{"compound": "Nb3SnS6", "space_group": "#182", "system": "Sb-for-Nb substitution (Sb(Nb)) (site 2 of 2), sublattice concentration 1/12", "method": "DFT-HSE06", "substitution energy E_sub [eV]": 5.51}
{"compound": "Nb7Rh6", "space_group": "#166", "system": "(10-11)-oriented surface, film thickness 4.4 Å", "method": "DFT-PBEsol", "D(E) averaged from about 0.2 eV below to about 0.2 eV above EF [states/eV per atom]": 1.451}
{"compound": "In5AlP4As2", "space_group": "P-4m2", "system": "Sn substituting for In (next to 4 As), 1 in 20", "method": "DFT-HSE06", "remark": "doubtful: it includes the strain energy of another functional's geometry", "substitution energy E_sub [eV]": 1.39}
{"compound": "Sn4S3Se3Te2", "space_group": "Pm", "system": "P substituting for S (site 3 of 3), 1 in 6", "method": "r²SCAN+rVV10", "D(E) averaged from about 0.4 eV below to about 0.4 eV above EF [states/eV per atom]": 0.197}
{"compound": "ScAgGa", "space_group": "#157", "system": "Pt-for-Ag substitution (Pt(Ag)) (next to 3 Ga and 6 Sc), sublattice concentration 1/9", "method": "r²SCAN+SOC", "remark": "doubtful: it includes the strain energy of another functional's geometry", "substitution energy E_sub [eV]": -2.51}
{"compound": "Cu2HgIn2S5", "space_group": "#8", "system": "(010)-oriented surface, film thickness 3.9 Å", "method": "MACE-MPA-0 (machine-learned potential)", "specific surface energy [J/m2]": 0.27}
{"compound": "Y2MnSe4", "space_group": "#227", "method": "PBEsol+DMFT", "largest paramagnetic-state d-shell local moment at long times [μ_B]": 4.781, "largest instantaneous d-shell magnetic moment [μ_B]": 4.804}
{"compound": "Ag2AlBS4", "space_group": "C2", "method": "PBEsol+D3(BJ)", "calculated VBM–CBM gap [eV]": 2.12}
{"compound": "NiBi2O6", "space_group": "#136", "system": "(001)-oriented surface, film thickness 4.9 Å", "method": "PBEsol+SOC", "D(E) averaged from about 0.2 eV below to about 0.2 eV above EF [states/eV per atom]": 0.880, "maximum site-projected spin moment [μ_B]": 0.368, "largest absolute orbital contribution to an atom's magnetic moment [μ_B]": 0.014}
{"compound": "LaIr2GeSi", "space_group": "#107", "system": "(100)-oriented surface, film thickness 8.3 Å", "method": "HISS", "vacuum work function [eV]": 4.19}
{"compound": "ordered Hf0.6Ti0.4N", "space_group": "#139", "system": "Ta-for-Hf substitution (Ta(Hf)) (site 2 of 2), sublattice concentration 1/15", "method": "DFT-r2SCAN", "unit-cell parameter a [Å]": 3.126, "lattice constant c [Å]": 22.20, "average nearest-neighbor distance at the 6-coordinate dopant site [Å]": 2.222, "ΔV/V (per-atom volumes) [%]": -0.380}
{"compound": "TiMo", "space_group": "#59", "system": "(010)-oriented surface, film thickness 8.9 Å", "method": "DFT-r2SCAN", "vacuum work function [eV]": 4.47}
{"compound": "MoRu2Si", "space_group": "#123", "method": "DFT-r2SCAN", "D(E) averaged from about 0.2 eV below to about 0.2 eV above EF [states/eV per atom]": 0.530, "mean carrier speed at the Fermi energy [10⁵ m/s]": 5.647}
{"compound": "ytterbium orthochromite", "space_group": "#62", "system": "neutral O interstitial (O(i)), 40-site supercell", "method": "DFT-PBEsol", "remark": "4f levels left out; 4f moments left out", "total magnetic moment per cell [μ_B]": 24, "maximum site-projected spin moment [μ_B]": 2.745}
{"compound": "Cd2Zn3HgS5Te", "space_group": "#1", "method": "DFT-r2SCAN", "enthalpy of formation [eV per atom]": -0.73}
{"compound": "D03 Cu3Al", "system": "Ir-for-Al substitution (Ir(Al)), sublattice concentration 1/8", "method": "DFT (LDA)", "remark": "doubtful: it includes the strain energy of another functional's geometry", "substitution energy E_sub [eV]": 1.32}